With optPBE-vdW, we obtain for a Mn_Fe center in D019 Fe3Ga (substitution level 1/18) (remark: doubtful: the cells may differ in a second way, such as a distortion that only some of them made, so their differences needn't come from the stated change) a density of states within about 0.4 eV of the Fermi level of 0.853 states/eV per atom, a spin polarisation near the Fermi level of -23.77 % and a net spin moment of the cell of 40.42 μB.
With DFT-PBEsol, we obtain for MgRuCo2C [P4/mmm] a density of states within about 0.4 eV of the Fermi level of 0.960 states/eV per atom, a spin polarisation near the Fermi level of -40.97 % and a largest spin moment on one atom of 0.834 μB.
Calculations on vanadium incorporated on the Hf sublattice in orthorhombic CrHfSi [Pnma, No. 62] (substitution level 1/8) with MS1 yield a density of states within about 0.4 eV of the Fermi level of 0.550 states/eV per atom.
Calculations on a neutral V_Ge center in monoclinic Ge2PS3Sc6 [C2/m, No. 12] (calculated in a cell of 36 atoms) with HSE03 yield a density of states within about 0.4 eV of the Fermi level of 0.260 states/eV per atom.
With DFT-r2SCAN, we obtain for N substituting for O (next to 2 Ir and 1 Ru) in RuIrO4 [Cmmm] (1 in 16) a density of states within about 0.4 eV of the Fermi level of 0.447 states/eV per atom.
Calculations on a P_As center in triclinic AsPd3 [P1, No. 1] (substitution level 1/8) with r2SCAN-L yield a density of states within about 0.4 eV of the Fermi level of 0.443 states/eV per atom.
Calculations on a neutral Ru-on-Al antisite (next to 10 Al and 1 Ru) in RuNiAl12 [Amm2] (42-atom cell) with DFT-PBEsol yield a density of states within about 0.4 eV of the Fermi level of 0.365 states/eV per atom.
With r2SCAN+SOC, we obtain for a Ga_Al center (next to 5 Al) in tetragonal Al6BaRh [P4/mmm, No. 123] (substitution level 1/24) a density of states within about 0.4 eV of the Fermi level of 0.359 states/eV per atom.
With DFT-HSE06, we obtain for In substituting for Pd in Zr3PtPd2Zn3 [P31m] (1 in 6) a density of states within about 0.4 eV of the Fermi level of 0.495 states/eV per atom.
With SOGGA11, we obtain for a Pd_Rh center (site 1 of 3) in monoclinic B4Ir3Rh3Sc2 [P2/m, No. 10] (substitution level 1/6) a density of states within about 0.4 eV of the Fermi level of 0.372 states/eV per atom.
With DFT-PBEsol, we obtain for Fe substituting for Ir in Ir4Cu3O12 [Im-3] (1 in 8) a density of states within about 0.4 eV of the Fermi level of 0.669 states/eV per atom, a spin polarisation near the Fermi level of 6.71 %, a net spin moment of the cell of 6.85 μB and a largest spin moment on one atom of 2.929 μB.
With DFT-r2SCAN, we obtain for a W_Pt center in trigonal Al3Pt2 [P-3m1, No. 164] (substitution level 1/18) a density of states within about 0.4 eV of the Fermi level of 0.281 states/eV per atom.
Calculations on a neutral Sn-on-Sr antisite in SrCu2SnSb2 [P-3m1] (24-atom cell) with BEEF-vdW (remark: doubtful) yield a density of states within about 0.4 eV of the Fermi level of 0.253 states/eV per atom.
With DFT-r2SCAN, we obtain for a P_As center in tetragonal AsBaGaRh2 [I4mm, No. 107] (substitution level 1/5) a density of states within about 0.4 eV of the Fermi level of 0.305 states/eV per atom.
With OFR2, we obtain for Ni9Hf4Ti5 [P31m] a density of states within about 0.4 eV of the Fermi level of 0.847 states/eV per atom, a spin polarisation near the Fermi level of 16.14 % and a largest spin moment on one atom of 0.408 μB.
With DFT-r2SCAN, we obtain for a neutral v_V center (16-fold site) in hexagonal CrV5 [P6_3/mmc, No. 194] (calculated in a cell of 36 atoms) a density of states within about 0.4 eV of the Fermi level of 0.919 states/eV per atom.
With DFT-HSE06, we obtain for an As_Si center (4-fold site) in orthorhombic AlCa2Rh4Si3 [C222, No. 21] (substitution level 1/9) a density of states within about 0.4 eV of the Fermi level of 0.319 states/eV per atom.
With DFT-r2SCAN, we obtain for a neutral Sr_i center in tetragonal GaMgPd2Sr [I-4m2, No. 119] (calculated in a cell of 25 atoms) a density of states within about 0.4 eV of the Fermi level of 0.423 states/eV per atom.
With DFT-r2SCAN, we obtain for a neutral Ti vacancy (site 4 of 4) in HfTi4C2N3 [R3m] (40-atom cell) a density of states within about 0.4 eV of the Fermi level of 0.274 states/eV per atom.
With DFT-r2SCAN, we obtain for La2IrAu3Ga4 [P-4m2] a density of states within about 0.4 eV of the Fermi level of 0.509 states/eV per atom.
With DFT-PBEsol, we obtain for tetragonal FeNi14Si [P4/mmm, No. 123] a density of states within about 0.4 eV of the Fermi level of 1.299 states/eV per atom, a spin polarisation near the Fermi level of -45.04 % and a largest spin moment on one atom of 2.732 μB.
Calculations on a Fe_Co center in monoclinic CoNb2Si2 [C2/m, No. 12] (substitution level 1/6) with DFT-HSE06 yield a density of states within about 0.4 eV of the Fermi level of 0.357 states/eV per atom.
Calculations on a neutral Pd_In center (4-fold site) in orthorhombic Ba2In3Pd4Zn [C222, No. 21] (calculated in a cell of 30 atoms) with DFT-HSE06 yield a density of states within about 0.4 eV of the Fermi level of 0.386 states/eV per atom.
With DFT (LDA), we obtain for a Zn_Si center in tetragonal Cu2HfSi2 [I4/mmm, No. 139] (substitution level 1/10) a density of states within about 0.4 eV of the Fermi level of 0.215 states/eV per atom.
With DFT-r2SCAN, we obtain for S substituting for Te in Zr6RuTe2 [P31m] (1 in 6) a density of states within about 0.4 eV of the Fermi level of 0.726 states/eV per atom.
Calculations on a neutral Ga-on-Rh antisite (next to 4 Ga and 8 Rh) in CrRh6Ga [P4/mmm] (32-atom cell) with DFT-PBEsol yield a density of states within about 0.4 eV of the Fermi level of 0.884 states/eV per atom, a spin polarisation near the Fermi level of 11.38 %, a net spin moment of the cell of 2.389 μB and a largest spin moment on one atom of 0.976 μB.
With GFN1-xTB (tight binding), we obtain for a neutral V_Si center (site 5 of 15) in trigonal ordered Sn0.0625Si0.9375 [P3m1, No. 156] (calculated in a cell of 64 atoms) a density of states within about 0.4 eV of the Fermi level of 0.158 states/eV per atom.
With DFT-r2SCAN, we obtain for Ti3NiS6 [R-3] a density of states within about 0.4 eV of the Fermi level of 0.437 states/eV per atom.
With DFT-r2SCAN, we obtain for La substituting for Ti in B2 TiRu [Pm-3m] (25% La) a density of states within about 0.4 eV of the Fermi level of 0.484 states/eV per atom.
With r2SCAN+rVV10, we obtain for a neutral V_Pd center (next to 8 Pd and 6 Sn) in tetragonal Mn2Pd7Sn3 [I4/mmm, No. 139] (calculated in a cell of 24 atoms) a density of states within about 0.4 eV of the Fermi level of 0.414 states/eV per atom, a spin polarisation near the Fermi level of -8.71 %, a net spin moment of the cell of 17.69 μB and a largest spin moment on one atom of 4.287 μB.
With DFT-HSE06, we obtain for a neutral V_P center in monoclinic As3In6P2Sb [P2/m, No. 10] (calculated in a cell of 24 atoms) a density of states within about 0.4 eV of the Fermi level of 0.276 states/eV per atom.
With AM05, we obtain for a Se_Te center in cubic MgPtTe [F-43m, No. 216] (substitution level 1/8) a density of states within about 0.4 eV of the Fermi level of 0.192 states/eV per atom.